Calculated properties

compound & system & theory & remark & result \\
\hline
pristine Rh(111) & reaction Ru(EtCp)2 → C14H17Ru* + H* (by C-H scission; Ru(EtCp)2 = bis(ethylcyclopentadienyl)ruthenium) at a full inhibitor layer of (dimethylamino)trimethylsilane (bound by SiMe3(NMe2) → SiC5H14N* + ½ H2; 2.0 per nm²), 0.99 nm² cell & r2SCAN+rVV10 & not checked against measurements; r2SCAN+rVV10's magnetism here may be an artefact & ETS relative to the separated reactants -0.04 eV; ETS(inhibited) − ETS(uninhibited), each at its best site 1.82 eV; final-state energy with products adsorbed, relative to reactants at infinite separation -0.77 eV \\
amorphous MoO3 with 4.1 OH per nm² (a model of molybdenum's native oxide) & reaction Mo(PhEt)2 → C16H19Mo* + H* (by C-H scission; Mo(PhEt)2 = bis(ethylbenzene)molybdenum), 1.46 nm² cell, gas at 10 Pa & transition-state theory on r2SCAN+rVV10 & this method missed its lab check on sticking probabilities; a higher saddle may lie on the way; a lower path may exist; one patch of a glass that a learned potential made; the product can fall back, so it assumes a further step that takes 1 s; with estimated vibrations & log10(net TOF / s⁻¹) at 150 °C, without competing reactions -20.5; log10(net TOF / s⁻¹) at 250 °C, without competing reactions -16.7; log10(net TOF / s⁻¹) at 350 °C, without competing reactions -14.1; log10(net TOF / s⁻¹) at 450 °C, without competing reactions -12.2 \\
bare Ir(111) & reaction Hf(NMe2)4 → C8H23HfN4* + H* (by C-H scission; Hf(NMe2)4 = tetrakis(dimethylamido)hafnium) at a full inhibitor layer of (dimethylamino)trimethylsilane (bound by SiMe3(NMe2) → SiC5H14N* + ½ H2; 1.9 per nm²), less one molecule per cell,, 1.59 nm² cell, gas at 10 Pa & transition-state theory on optB88-vdW//r2SCAN+rVV10 & not checked against measurements; with estimated vibrations & Arrhenius Ea of the reaction from the adsorbed state at 250 °C 0.91 eV; log10 of the first-order rate constant for reaction of the adsorbed species, in s⁻¹, at 250 °C 4.3; log10 of the rate constant of the reverse reaction in s⁻¹ at 250 °C 7.4; log10 of the reaction probability at 250 °C 0.0 \\
TiN(111) with a full layer of O in the places of the next N, and H on one O in three, carrying the product of O-H* + WF6 → O-WF5* + HF & H2 adsorbed, 0.93 nm² cell & transition-state theory on rev-vdW-DF2//r2SCAN+rVV10 & not checked against measurements & activation energy for molecular desorption from the Arrhenius equation at 250 °C 0.01 eV; log10(k_des/s⁻¹) for molecular desorption at 150 °C 12.2; log10(k_des/s⁻¹) for molecular desorption at 250 °C 12.2; log10(k_des/s⁻¹) for molecular desorption at 350 °C 12.2; log10(k_des/s⁻¹) for molecular desorption at 450 °C 12.2 \\
(101) surface of α-cristobalite SiO2 with 4.9 Si–H bonds per nm² & tetrakis(ethylmethylamido)hafnium adsorbed, 1.63 nm² cell & r2SCAN+rVV10 & - & adsorption-induced change in cell dipole moment, positive with the positive end outward -0.04 e Å; zero-point energy (ZPE) contribution to the adsorption energy 0.02 eV; ΔS_ads^harm at 250 °C, 1 bar -209 J/(mol K) \\
(-111) facet of monoclinic HfO2 bearing 2.3 terminal and 2.3 bridging hydroxyl (OH) groups per square nanometer & reaction O-H* + HfCl4 → O-HfCl3* + HCl at a full inhibitor layer of (dimethylamino)trimethylsilane (bound by SiMe3(NMe2) + H* → SiC3H9* + C2H7N; 3.1 per nm²), less one molecule per cell,, 1.31 nm² cell, gas at 10 Pa & transition-state theory on r2SCAN+rVV10 & not checked against measurements; from a constrained structure, not a true saddle; the reference layer relaxed to a lower form; with estimated vibrations & log10(net TOF / s⁻¹) at 150 °C, without competing reactions -3.0; log10(net TOF / s⁻¹) at 250 °C, without competing reactions 0.2; log10(net TOF / s⁻¹) at 350 °C, without competing reactions 2.3 \\
hexagonal La2O3(0001) surface with a hydroxyl density of 10.0 OH/nm² & reaction MoF6 → MoF5* + F*, 1.20 nm² cell & rev-vdW-DF2//r2SCAN+rVV10 & not checked against measurements; other bonds change too; the slab has a lower form; the surface has many forms, and lower ones may exist & final-state energy with products adsorbed, relative to reactants at infinite separation -2.97 eV \\
ruthenium (0001) surface with an ordered (2×2) oxygen adlayer in hcp hollows at 1/4 monolayer coverage & reaction Hf(NMe2)4 → C8H23HfN4* + H* (by C-H scission, on the surface's metal atoms; Hf(NMe2)4 = tetrakis(dimethylamido)hafnium) at a full inhibitor layer of aniline (bound by aniline → C6H6N* + ½ H2; 4.0 per nm²), 1.76 nm² cell & rev-vdW-DF2//r2SCAN+rVV10 & not checked against measurements; a product has no bond to the surface, and might desorb & final-state energy with products adsorbed, relative to reactants at infinite separation 0.42 eV \\
amorphous Al2O3 with 7.2 OH/nm² & reaction C8H17S* + H2 → OctSH + H* at a full inhibitor layer of 1-octanethiol (bound by OctSH + OH* → C8H17S* + H2O; 4.5 per nm²), 1.11 nm² cell & ωB97M-V//r2SCAN+rVV10 & r2SCAN+rVV10 missed its lab check on layers' densities and losses; one patch of a glass that a learned potential made; the slab has a lower form & activation barrier from the adsorbed state 1.73 eV; ETS relative to the separated reactants 1.63 eV; final-state energy with products adsorbed, relative to reactants at infinite separation 0.75 eV; reaction energy between isolated reactants and isolated products 1.88 eV; energy cost of desorbing the volatile by-product 1.13 eV \\
bare W(110) & (cyclopentadienyl)tris(dimethylamido)zirconium adsorbed on a full inhibitor layer of butanethiol (bound by BuSH → C4H9S* + ½ H2; 6.1 per nm²), less one molecule per cell,, 1.48 nm² cell, gas at 10 Pa & transition-state theory on rev-vdW-DF2//r2SCAN+rVV10 & not checked against measurements; the reference layer relaxed to a lower form; with estimated vibrations & common logarithm of the fraction of sites occupied by the intact molecule at equilibrium at 250 °C, disregarding reactions -10.7 \\
clean NiAl(110) surface & reaction BuSH → SH* + C4H9* (BuSH = butanethiol), 0.92 nm² cell & r2SCAN+rVV10 & - & dTS(C–S) of the bond cleaved in the reaction 2.66 Å; lower limit of the transition-state imaginary frequency 131 cm⁻¹ \\
clean c-TaN(100), distorted & reaction pyridine → C5H4N* + H* (by C-H scission, on the surface's metal atoms), 1.54 nm² cell & RPBE//r2SCAN+rVV10 & not checked against measurements; a structure isn't fully relaxed; its electronic state is in doubt; the ideal slab's distortion is peculiar to this cell & energy change from isolated reactants to adsorbed products, surface annealed -1.25 eV \\
pristine Cu(111) & reaction [C4H9S]* + SiH3(NSi2H6) → NSi2H6* + [C4H9S]SiH3 at a full inhibitor layer of butanethiol (bound by BuSH → C4H9S* + ½ H2; 6.1 per nm²), 1.48 nm² cell & rev-vdW-DF2//r2SCAN+rVV10 & not checked against measurements; a surface atom is drawn up, over an unknown barrier; from a constrained structure, not a true saddle & ETS relative to the separated reactants 4.74 eV; activation barrier from the adsorbed state 5.06 eV \\
pristine Mo(110) & MoO2Cl2 adsorbed on a full inhibitor layer of (dimethylamino)dimethyl(3,3,3-trifluoropropyl)silane (bound by SiMe2(C2H4CF3)(NMe2) → SiC7H15NF3* + ½ H2; 2.0 per nm²), less one molecule per cell,, 1.54 nm² cell & transition-state theory on rev-vdW-DF2//r2SCAN+rVV10 & not checked against measurements; with estimated vibrations & activation energy for molecular desorption from the Arrhenius equation at 400 °C 4.91 eV; log10(k_des/s⁻¹) for molecular desorption at 250 °C -29.1; log10(k_des/s⁻¹) for molecular desorption at 400 °C -18.6; log10(k_des/s⁻¹) for molecular desorption at 550 °C -11.9 \\
pristine Pt(111) & tricarbonyl(trimethylenemethane)ruthenium adsorbed on a full inhibitor layer of butylphosphonic acid (bound by BuPO3H2 → PC4H10O3* + ½ H2; 4.8 per nm²), 1.67 nm² cell & r2SCAN+rVV10 & not checked against measurements & molecular adsorption energy (negative if bound) -0.37 eV \\
OH-terminated wz-CoO(0001), 5.7 bridge-bonded OH per nm², a model for cobalt's native oxide & reaction O-H* + Ru(EtCp)2 → O-Ru(EtCp)* + EtCpH (Ru(EtCp)2 = bis(ethylcyclopentadienyl)ruthenium) at a full inhibitor layer of 3-hexyne (bound by hexyne + H* → C6H11*; 2.8 per nm²), less one molecule per cell,, 1.40 nm² cell, gas at 10 Pa & transition-state theory on r2SCAN+rVV10 & not checked against measurements; with estimated vibrations & log10(ν / s⁻¹) of the reaction out of the adsorbed state at 250 °C 13.3; log10 of the first-order rate constant for reaction of the adsorbed species, in s⁻¹, at 250 °C -12.7 \\
pristine Co(0001) & reaction CoCp2 → Co(C5H5)* + C5H5* (CoCp2 = bis(cyclopentadienyl)cobalt) at a full inhibitor layer of butanethiol (bound by BuSH → C4H9S* + ½ H2; 6.1 per nm²), less one molecule per cell,, 1.47 nm² cell & optB88-vdW//r2SCAN+rVV10 & not checked against measurements; a surface atom is drawn up, over an unknown barrier; from a constrained structure, not a true saddle; its electronic state is in doubt; the inhibitors move aside, over an unknown barrier & activation barrier from the adsorbed state 4.33 eV \\
amorphous Si2N2O surface terminated with 1.7 NH2, 3.4 OH and 3.4 NH groups per nm² & reaction N-H* + Hf(OtBu)4 → N-Hf(OtBu)3* + tBuOH (Hf(OtBu)4 = tetrakis(tert-butoxo)hafnium), 1.18 nm² cell, gas at 10 Pa & transition-state theory on optB88-vdW//r2SCAN+rVV10 & r2SCAN+rVV10 missed its lab check on sticking probabilities; a lower, reacted state exists; crowded by its periodic images; its edge-sharing tetrahedra may be unusually reactive; one patch of a glass that a learned potential made; the slab has a lower form; with estimated vibrations & log10(net TOF / s⁻¹) at 150 °C, without competing reactions 3.9; log10(net TOF / s⁻¹) at 250 °C, without competing reactions 3.0; log10(net TOF / s⁻¹) at 350 °C, without competing reactions 1.6; log10(net TOF / s⁻¹) at 450 °C, without competing reactions 0.6 \\
Cu2O(100) with 5.6 bridging OH per nm² (a model of copper's native oxide), carrying the product of O-H* + Mo(NtBu)2(NMe2)2 → O-Mo(NtBu)2(NMe2)* + HNMe2 & reaction Mo(NtBu)2(NMe2)* + H2 → MoH(NtBu)2* + HNMe2, 1.43 nm² cell, gas at 10 Pa & transition-state theory on optB88-vdW//r2SCAN+rVV10 & not checked against measurements; a higher saddle may lie on the way; an approximate top, which may be no true saddle & Arrhenius Ea of the reaction from the adsorbed state at 250 °C 0.92 eV; log10 of the first-order rate constant for reaction of the adsorbed species, in s⁻¹, at 250 °C 1.6; log10 of the rate constant of the reverse reaction in s⁻¹ at 250 °C 7.0; log10 of the reaction probability at 250 °C -11.3 \\